{"compound": "tantalum triselenide (20-1)", "space_group": "P21/m, No. 11", "method": "rev-vdW-DF2", "surface energy [J/m2]": 0.29}
{"compound": "Sr4Bi2O", "space_group": "I4mm", "method": "r²SCAN+rVV10", "energy of formation [eV/atom]": -1.74}
{"compound": "Pb15Zr16RuO48", "space_group": "P1, No. 1", "method": "DFT-r2SCAN", "remark": "the magnetic order is undecided", "net moment [μB/atom]": 0.03}
{"compound": "ScZr2In", "space_group": "I4/mmm, No. 139", "method": "DFT-r2SCAN", "shear modulus [GPa]": 46, "Young's modulus [GPa]": 117}
{"compound": "CuBe8Al7Si8N24", "space_group": "P1, No. 1", "method": "DFT-HSE06", "calculated band gap [eV]": 1.74}
{"compound": "Nd3AgSiS7", "space_group": "P63, No. 173", "method": "DFT-HSE06", "remark": "4f levels left out", "calculated least direct gap [eV]": 2.78, "calculated band gap with spin-orbit coupling [eV]": 2.56}
{"compound": "honeycomb layered Na3BiNi2O6", "method": "DFT-r2SCAN", "shear modulus [GPa]": 69, "Young's modulus [GPa]": 171}
{"compound": "boron disulfide", "space_group": "P21/c, No. 14", "method": "r²SCAN+rVV10", "volume [Å³/atom]": 20.3}